{"compound": "LiMn2RhPt2", "space_group": "P4/mmm", "method": "r²SCAN", "V/N [A^3/atom]": 14.1}
{"compound": "VFe2Ir", "space_group": "F-43m", "method": "r²SCAN", "G-modulus [GPa]": 89, "E [GPa]": 234}
{"compound": "Co4Fe8V3O18(PO4)3", "space_group": "C2", "method": "r2SCAN+U", "ferromagnetic stabilization energy relative to the lowest competing magnetic order [meV per magnetic atom]": -70}
{"compound": "hexagonal Mo5P3 (molybdenum phosphide)", "space_group": "P63/mcm", "method": "r2SCAN+rVV10", "magnetization M [μB per atom]": 0.00}
{"compound": "CuV2S4", "space_group": "Fd-3m", "system": "double counting: fixed, bands: r2scan, kelvin: 600", "method": "r2SCAN+DMFT at 600 K with a fixed double counting", "share of the density of states projected onto magnetic ions at the poorer gap edge in dynamical mean-field theory (0 if there is no gap or a wide band sets it) [%]": 0.00}
{"compound": "Mo3C2", "space_group": "Fddd", "method": "r²SCAN", "G-modulus [GPa]": 159.3, "E [GPa]": 400}
{"compound": "cubic Sm3Ir3O11 (samarium iridium oxide)", "space_group": "Pn-3", "method": "r²SCAN", "crystal density [g cm⁻³]": 9.79, "energy above the convex hull of competing phases [meV atom⁻¹]": 28}
{"compound": "GeV2S4", "space_group": "Pm", "method": "r2SCAN+rVV10", "formation energy from the elements [eV/atom]": -0.89}
{"compound": "LiGaS2", "space_group": "I-42d", "system": "(101) surface", "method": "r²SCAN", "surface energy per unit area [J/m^2]": 0.62}
{"compound": "monoclinic Fe2Ni2PdAs4 (iron nickel palladium arsenide)", "space_group": "C2/m", "method": "r2SCAN+rVV10", "formation energy from the elements [eV/atom]": -0.13}
{"compound": "trigonal MgBeTe2 (magnesium beryllium telluride)", "space_group": "P3m1", "method": "HSE06", "calculated Eg [eV]": 1.73}
{"compound": "La3NiAlSe7", "space_group": "P63", "method": "HSE06", "calculated min. direct gap [eV]": 2.53}
{"compound": "tetragonal CrTa7Nb8S8 (chromium tantalum niobium sulfide)", "space_group": "P4mm", "method": "r2SCAN+rVV10", "G-modulus [GPa]": 72, "E [GPa]": 177}
{"compound": "monoclinic YBiS3 (yttrium bismuth sulfide)", "space_group": "C2/m", "method": "r²SCAN", "formation energy from the elements [eV/atom]": -1.38}
{"compound": "monoclinic palladium aluminate", "space_group": "P2/m", "method": "r2SCAN+rVV10", "V/N [A^3/atom]": 10.2}
{"compound": "Ba2Ca3O5", "space_group": "P3", "method": "r²SCAN", "magnetization M [μB per atom]": 0.00}
{"compound": "rhombohedral Ag4TaSb3O12", "space_group": "R3m", "method": "HSE06", "calculated min. direct gap [eV]": 2.37}
{"compound": "monoclinic GdNi3O6 (gadolinium nickel oxide)", "space_group": "C2/m", "method": "r2SCAN+U", "V/N [A^3/atom]": 11.6}
{"compound": "tetragonal Fe6Ir2GaGe3 (iron iridium gallium germanide)", "space_group": "I-4m2", "method": "r²SCAN", "largest site-resolved magnetic moment [Bohr magnetons]": 2.88, "magnetisation μ0M [T]": 0.00, "unsigned degree of spin polarisation at EF [%]": 0.00, "ferromagnetic stabilization energy relative to the lowest competing magnetic order [meV per magnetic atom]": -9.3}
{"compound": "rhombohedral V3MoO6 (vanadium molybdenum oxide)", "space_group": "R3", "method": "spin-polarised G₀W₀@HSE06 (with PBEsol+U's spin-orbit coupling added)", "exchange splitting of the conduction band minimum from G0W0 on top of HSE06 including spin-orbit coupling [eV]": 0.00, "HSE06+G0W0 band gap with spin-orbit coupling [eV]": 2.04, "offset of the lowest unoccupied d level above the conduction band edge from HSE06-based G₀W₀ including spin-orbit coupling [eV]": 0.00}
{"compound": "trigonal CaMnIrO6 (calcium manganese iridium oxide)", "space_group": "P-31c", "method": "r²SCAN", "crystal density [g cm⁻³]": 5.79, "energy above the convex hull of competing phases [meV atom⁻¹]": -4, "cohesive energy [eV/atom]": 5.07}
{"compound": "PbMnZrO5", "space_group": "R-3", "method": "r2SCAN+U+rVV10", "V/N [A^3/atom]": 12.2}
{"compound": "AgBiTe2", "space_group": "R-3m", "method": "r2SCAN+rVV10", "crystal density [g cm⁻³]": 8.18, "cohesive energy [eV/atom]": 2.87, "total density of states (TDOS) at EF [per eV per atom]": 0.036, "experimental value": "AgBiTe2 (phase not stated): density 8.14 g/cm³ (X-ray density)"}
{"compound": "monoclinic Y2Zn2TaN5 (yttrium zinc tantalum nitride)", "space_group": "Cm", "method": "r²SCAN", "crystal density [g cm⁻³]": 6.98, "energy above the convex hull of competing phases [meV atom⁻¹]": 67, "cohesive energy [eV/atom]": 5.44, "total density of states (TDOS) at EF [per eV per atom]": 0.09}
{"compound": "monoclinic Ba3V2O7 (barium vanadium oxide)", "space_group": "P21/m", "method": "r²SCAN", "crystal density [g cm⁻³]": 5.91, "energy above the convex hull of competing phases [meV atom⁻¹]": 50, "cohesive energy [eV/atom]": 5.91}
{"compound": "SbI5Cl4", "space_group": "P1", "method": "optB86b-vdW", "formation energy from the elements [eV/atom]": -0.44}
{"compound": "monoclinic LaMg2GaO5 (lanthanum magnesium gallium oxide)", "space_group": "C2/m", "method": "r²SCAN", "calculated min. direct gap [eV]": 3.80}
{"compound": "monoclinic Cu4O (copper oxide)", "space_group": "C2/m", "method": "r²SCAN", "calculated Eg [eV]": 0.00}
{"compound": "orthorhombic Be4O2(CON2)", "space_group": "Amm2", "method": "r²SCAN", "bulk modulus [GPa]": 211}
{"compound": "HfSnSe3", "space_group": "R-3", "system": "(01-12) surface", "method": "r2SCAN+rVV10", "surface energy per unit area [J/m^2]": 0.40}
{"compound": "monoclinic Mn3PdF8 (manganese palladium fluoride)", "space_group": "P2", "method": "r2SCAN+U", "formation energy from the elements [eV/atom]": -2.57}
{"compound": "Mg3HfO5", "space_group": "Cmcm", "method": "r²SCAN", "magnetization M [μB per atom]": 0.00}